Simulation summary

With r²SCAN, we obtain for RhPd2PtGa2 (Pmc21) a Rh 4d PDOS at E<sub>F</sub> (states/eV/Rh atom) of 0.72, a Pd 4d PDOS at E<sub>F</sub> (states/eV/Pd atom) of 0.27, a Pt 5d PDOS at E<sub>F</sub> (states/eV/Pt atom) of 0.27, a Ga 4s PDOS at E<sub>F</sub> (states/eV/Ga atom) of 0.060 and a Ga 4p PDOS at E<sub>F</sub> (states/eV/Ga atom) of 0.22. Calculations on Rb3Hg2Cl2F5 (I4/mmm) with r²SCAN yield an electric field gradient V<sub>zz</sub> at Cl of 13.0 ×10²¹ V/m², a η<sub>Q</sub>(Cl) of 0.00, an absolute value of the nuclear quadrupole coupling constant of chlorine of 25.6 MHz and a maximum chlorine nuclear quadrupole resonance (NQR) frequency of 12.8 MHz.